Calculated properties

substitutional Br at a lattice site 3.4 Å below the ferromagnetic Ni(100) surface
functional: rev-vdW-DF2
vertical offset of Br above the highest atoms of the clean substrate: -3.42 Å
Δr(Br) relative to the lattice site: 0.03 Å
r(Br–nearest Ni): 2.51 Å
q_Bader(Br): -0.27 e
change in the slab's total magnetization: -1.5 μB
max. host atom displacement: 0.17 Å

Si/Ti-terminated C54-TiSi₂(131) with one Si atom 2.8 Å below the surface replaced by Br, shortest axis a, longest axis c
functional: rev-vdW-DF2
vertical offset of Br above the highest atoms of the clean substrate: -2.76 Å
Δr(Br) relative to the lattice site: 0.07 Å
r(Br–nearest Ti): 2.55 Å
r(Br–nearest Si): 2.74 Å
q_Bader(Br): -0.73 e
max. host atom displacement: 0.46 Å